Calculated properties

formula; space group; theory; remark; result
CoHoSi; Pnma; r2SCAN; The state that began with all its spins parallel has moments of quite other sizes, and lies 29 meV per spin above this order in r2SCAN, which is far less than in the model. So its spins don't follow the model, and none of these values can be relied on; minimum spin-wave velocity 20 km s⁻¹
Al12IrMg16; Cm; r2SCAN; -; "EFG tensor eigenvalue Vzz for Ir -14.5 ×10²¹ V/m²; iridium electric field gradient (EFG) asymmetry parameter 0.48; Ir quadrupolar coupling magnitude 286 MHz; highest NQR transition frequency for Ir 148 MHz"
RhCoBaO6; P1; r2SCAN; -; "Néel transition temperature 67 K; mean-field transition temperature TMF 169 K; Curie–Weiss temperature 73 K; magnon energy bandwidth 119 meV; spin-wave velocity along the fastest direction 10 km s⁻¹; minimum spin-wave velocity 2.2 km s⁻¹"
CaIrPt; Imma; r2SCAN; -; "EFG tensor eigenvalue Vzz for Ir -17.8 ×10²¹ V/m²; iridium electric field gradient (EFG) asymmetry parameter 0.01"